Formula	Symmetry	Functional	Remark	Magnetization M [Bohr magnetons per atom]
GeIrLi₃	R3m	r2SCAN meta-GGA	-	0.00
Ba₂Se₃Zn	Pnma	r2SCAN meta-GGA	-	0.00
Cr₂GaY	Fm3̄m	r2SCAN+rVV10	-	0.00
Hf3Rh4	R-3	r2SCAN meta-GGA	-	0.00
Ir₄RbSi₃	P4/mmm	r2SCAN meta-GGA	-	0.00
CuKS	Pnma	HSE06 hybrid DFT	-	0.00
KAgCl2	Pmn21	r2SCAN meta-GGA	-	0.00
GeMnRh	Pnma	r2SCAN meta-GGA	-	1.31
Ba₂O₆SrU	R3̄	GGA-PBEsol	-	0.00
AgO	C2	r2SCAN meta-GGA	-	0.00
Cl₂Eu	Pnma	r2SCAN+rVV10	-	2.33
GeHfTe₄	Pmn2₁	HSE06+D3	-	0.00
Al₃Pd₂Sr	P6/mmm	r2SCAN meta-GGA	-	0.00
BaGe2B2O8	P-3c1	GGA-PBEsol	-	0.00
Cu₄Na₃Se₄	C2/m	r2SCAN+rVV10	-	0.00
Sb(SO4)Cl	P21/m	r2SCAN meta-GGA	-	0.00
Li₂C₃O₆(OH)₂	C2/m	r2SCAN+D4	-	0.00
Os₂WZn	Fm3̄m	r2SCAN meta-GGA	-	0.00
B₃Na₃O₉Sm₂	Ima2	GGA-PBEsol	4f moments left out	0.00
Sc4BCl6	Pbam	r2SCAN+rVV10	-	0.00
O₄Rb₂TiTl₂	P2₁/c	r2SCAN+rVV10	-	0.00
MgBeIn2Te5	P3m1	r2SCAN meta-GGA	-	0.00
Au₅H₁₅K₂Na₃	C2/m	r2SCAN meta-GGA	-	0.00
I₆MgPt	R3̄	optB86b-vdW	-	0.00
NbO₇Sm₃	Amm2	r2SCAN meta-GGA	4f moments left out	0.00
H₃Li₂Na	P3̄m1	r2SCAN meta-GGA	-	0.00
Mg2PCl	R-3m	r2SCAN meta-GGA	-	0.00
In₃Te₄Y	Pm3̄m	r2SCAN+rVV10	-	0.00
B₂CsO₆Sb	R3̄c	r2SCAN meta-GGA	-	0.00
PbBi	P4/mmm	GGA-PBEsol	-	0.00
AlBeC₂Lu	P2/m	r2SCAN+rVV10	-	0.00
cubic CuIr₂S₄	-	r2SCAN meta-GGA	-	0.00